Calculated properties

Within rev-vdW-DF2//r²SCAN+rVV10, the ligand transfer F* + Ga(CH3)3 → CH3* + GaF(CH3)2, which hands CH3 to a top Hf atom (originally bonded to 6 F) on (100) HfF4 surface (1.52 nm² cell) (remark: r2SCAN+rVV10 missed its lab check on barriers; a lower path may exist; a more strongly bound state lies off this path) is found to have an overall barrier (largest rise from any state to a later one, desorption included) of 1.71 eV.

Within hybrid DFT (HSE06), an N vacancy near the interface of pseudomorphic Al0.25Ga0.75N on GaN(0001) (1.6 Å into the Al0.25Ga0.75N from interface 2, the N face, (000-1), of GaN against Al0.25Ga0.75N) (remark: one site in one model; one charge is only metastable; this method missed its lab check) is found to have a transition level above valence band of GaN (0/-1) of 3.28 eV.

Within rev-vdW-DF2, the band of the antisymmetric Mo-O stretch of O bonded to Mo and Ni (one mode per cell) at the reacting site after the step MoO2Cl2 → MoO2Cl* + Cl* on bare Ni(111) (0.8 nm² cell) (remark: the product may have lower forms) is found to have a mean length of the stretching bonds of 1.765 Å.

the gas-phase ligand exchange Ni(Me-amd)2 + SiH2Cl2 → Ni(Me-amd)Cl + SiH2ClN(C(CH3)(NCH3))(CH3) (Me-amd: N,N'-dimethylacetamidinate) was studied in r²SCAN-D4//ωB97X-D3(BJ) (remark: not checked against measurements), where its reaction enthalpy at 298 K equals 0.5 kJ/mol.

Within PW6B95-D3(BJ)//ωB97X-D3(BJ), the gas-phase protolysis Hf(N(CH3)2)3Cp + HCOOH → Hf(N(CH3)2)3(HCOO) + CpH (remark: the same calculation in ωB97M-V missed its lab check on transition metals' reaction enthalpies) is found to have a reaction enthalpy at 298 K of -19.5 kJ/mol.

Within r²SCAN on r²SCAN+rVV10 geometries, a Si atom (in a molecule with no bond to the surface; bonded to 3 O and C) of intact adsorbed Si(nPr)(OMe)3 on hydroxylated α-cristobalite SiO2(101) (single silanols, 4.9 OH/nm²) (coverage 0.61 per nm²) is found to have a Bader charge of Si (ground state) of 3.09 e, a Bader charge of Si (with the core hole, counting its charge) of 2.92 e and an adsorbate's gain of Bader electrons with the core hole (which overstates the charge transfer) of 0.07.

A vacancy of N next to interstitial H in wurtzite AlN [P63mc] (charge -1, C1 but nearly Cs symmetry, local vibrational mode: the highest of 3) was studied in DFT (r2SCAN), where its share of the mode's kinetic energy (on the defect's H) equals 0.98 and its angle of the motion from the c axis (for the defect's H) equals 89 degrees.

Within r²SCAN-D4/SMD//B3LYP-D4, the aqueous cleavage of the Si-O bond of Si(OSi(OH)3)2(OH)-OSi(OH)3 (a cluster model of SiO2) by H3PO4 (3 further explicit waters, etchant at 1 mol/L, associative path) (remark: this method missed its lab check; the change with temperature is unreliable) is found to have a log10 of the Eyring rate per bond in s⁻¹ (80 °C, 1 mol/L of etchant) of 2.0 and a log10 of the Eyring rate per bond in s⁻¹ (160 °C, 1 mol/L of etchant) of 1.5.